DFT results

According to r2SCAN+rVV10, the band of the antisymmetric C-H stretch of CH3 bonded to Si (6 modes per cell) at the reacting site after the step SiMe3(NMe2) → SiMe3* + NMe2* on clean GaAs(110) (simulation cell of 1.4 nm²) (remark: not checked against measurements; the product may have lower forms) has an IR intensity per cell from the dynamic dipole normal to the surface of 13 km/mol. According to r2SCAN-D4//ωB97X-D3(BJ), the gas-phase reaction Mo(MeCp)(CO)(NO) + Si(OH)(CH3)(OSiH3)2 → MoH(OSi(CH3)(OSiH3)2)(MeCp)(CO)(NO) (second reactant: a molecular model of a silanol beside a methyl; surface modeled: a low-k organosilicate) (remark: not checked against measurements) has an activation enthalpy at 298 K relative to the separated reactants on the singlet surface of -58.6 kJ/mol. At the HSE06 hybrid DFT level, interstitial Cu in alpha-quartz GeO2 [P3121] (remark: a lower state may be missing; a less sure level; this method missed its lab check on levels) shows a classical barrier for nonradiative electron capture in the +2 charge state of 0.69 eV. According to one-shot HSE06 on r2SCAN+rVV10 orbitals and geometries, an unsupported (101) thin film of I41/amd anatase TiO2 with a thickness of 6 metal-atom layers (2x1 cell, bare film, Ce-doped at 1 Ti sites, cell area 39 Å², dopants at the surface cation sites) (remark: not checked against measurements; one-shot gaps come out too wide in this compound; the k-mesh can miss a band edge) has an electron affinity (E_vac − EC), near-dopant face of 2.73 eV, an E_vac − E_CBM at the far surface of 4.20 eV and a calculated energy gap (counting any surface states) of 4.17 eV. At the rev-vdW-DF2 level, the band of the bend of CH bonded to two C and Pt (mixed with the C-C stretch of CH bonded to two C and Pt; antisymmetric deformation of CH3 bonded to Pt; the highest in wavenumber of 5 such; one mode per cell) at the reacting site after the step Pt(MeCp)Me3 → C9H15Pt* + H* (Pt(MeCp)Me3 dissociates at a C-H bond of the ring's methyl) on Ru(0001), with a quarter layer of O in hcp hollows (2×2) (1.0 nm² cell) (remark: not checked against measurements; the product may have lower forms) shows an IR intensity per cell from the dynamic dipole normal to the surface of 6.1 km/mol. At the HSE06 on r2SCAN geometries level, an In atom (bonded to 5 O at 2.07 to 2.27 Å) in amorphous In-Ga-Zn-O (In:Ga:Zn = 1:2:1) (non-defective cell, melt-quench realization 5) (remark: such values missed their lab check, which had only other elements; a learned potential made the glass) shows a ¹¹⁵In quadrupole coupling C_Q (eQV_zz/h) of 186 MHz. At the r2SCAN ΔSCF on r2SCAN+rVV10 geometries level, a surface Ti atom (bonded to H and 8 Si, and to C and Al of the adsorbate; level with the adsorbate-free surface's top heavy atom) beside reacted AlHMe2 (split into C2H6Al (on Si and Ti) and H (on Si and Ti)) on bare C54-TiSi2(001) (coverage 0.64 per nm²) (remark: its lab check passed, but had no case like this; the thin slab distorts; the surface is metastable, as it has a lower form; other products may be lower) shows a titanium 2p3/2 core-electron binding energy shift (ΔCEBE) from the same level in the substrate of 0.60 eV, an initial-state contribution to the Ti 2p3/2 core-level shift relative to the substrate peak of 1.03 eV and a final-state relaxation term in BE(Ti 2p3/2) − BE(substrate Ti 2p3/2) of -0.43 eV. At the RPBE level, a Re adatom on Au(111) (remark: the same calculation in r2SCAN+rVV10 missed its lab check on barriers) shows an Ea for hopping along the fast-diffusion direction of 0.103 eV and an Ea for exchange with a surface atom of 0.184 eV.